DFT results

DFT (PBEsol) gives Ag_Rh in RhTi2 (I4/mmm, tetragonal) (1 out of 9) an electronic density of states near the Fermi level (within about 0.4 eV) of 0.661 states/eV per atom.
DFT (PBEsol) predicts that Li_Cu in CuIr7 (Fm-3m, cubic) (1 out of 4) has an electronic density of states near the Fermi level (within about 0.4 eV) of 1.062 states/eV per atom.
HSE06 hybrid DFT gives C_i⁰ in Al6Ni5Pt (Cmmm, orthorhombic) (36 atoms per supercell) an electronic density of states near the Fermi level (within about 0.4 eV) of 0.260 states/eV per atom.
HSE06 hybrid DFT gives Ti2Cr2GaS8 (Imm2) an electronic density of states near the Fermi level (within about 0.4 eV) of 0.022 states/eV per atom, a spin polarization P close to the Fermi level of 92.17 % and a largest atomic spin magnetic moment of 2.913 Bohr magnetons.
r2SCAN+SOC predicts that CuNiPtMo9 (P4mm, tetragonal) has an electronic density of states near the Fermi level (within about 0.4 eV) of 0.738 states/eV per atom.
optB88-vdW gives B_Ge (site 10 of 12) in SnGe3 (Cm, monoclinic) (1 out of 36) an electronic density of states near the Fermi level (within about 0.4 eV) of 0.111 states/eV per atom.
r2SCAN+SOC gives Va_S⁰ in Zr2S (P6_3/mmc, hexagonal) (24 atoms per supercell) an electronic density of states near the Fermi level (within about 0.4 eV) of 0.560 states/eV per atom.
DFT (PBEsol) predicts that Zr_Hf in HfTi2CN2 (P-3m1, trigonal) (12.5% Zr-doped) has an electronic density of states near the Fermi level (within about 0.4 eV) of 0.329 states/eV per atom.
DFT (PBEsol) predicts that Pt2La2PAsO2 (P4mm, tetragonal) has an electronic density of states near the Fermi level (within about 0.4 eV) of 0.428 states/eV per atom.
HSE06 hybrid DFT gives F_B in Ir5Mg2B2As (P4/mbm, tetragonal) (1 out of 12) an electronic density of states near the Fermi level (within about 0.4 eV) of 0.187 states/eV per atom.
HSE06 hybrid DFT gives a neutral O interstitial in IrCoPbO6 (P312) (27-atom cell) an electronic density of states near the Fermi level (within about 0.4 eV) of 0.086 states/eV per atom, a spin polarization P close to the Fermi level of -4.47 % and a largest atomic spin magnetic moment of 1.133 Bohr magnetons.
OFR2 gives Va_Sr⁰ in AlSr3O (Pm-3m, cubic) (40 atoms per supercell) an electronic density of states near the Fermi level (within about 0.4 eV) of 0.725 states/eV per atom.
r2SCAN meta-GGA predicts that Cd_Zn in InZnZr4C2 (P-6m2, hexagonal) (1 out of 4) has an electronic density of states near the Fermi level (within about 0.4 eV) of 0.508 states/eV per atom.
AM05 gives Va_Sr⁰ (20-fold site) in Ga7Ag2Sr3 (C2/m, monoclinic) (36 atoms per supercell) an electronic density of states near the Fermi level (within about 0.4 eV) of 0.381 states/eV per atom.
DFT (PBEsol) gives Ni_Co in C15 Co2Hf (Fd-3m, cubic) (1 out of 16) an electronic density of states near the Fermi level (within about 0.4 eV) of 1.265 states/eV per atom, a spin polarization P close to the Fermi level of -15.60 %, a total spin moment m_s of the cell of 4.88 Bohr magnetons and a largest atomic spin magnetic moment of 0.384 Bohr magnetons.
DFT (PBEsol) gives Al6Fe (Cmcm, orthorhombic) an electronic density of states near the Fermi level (within about 0.4 eV) of 0.339 states/eV per atom.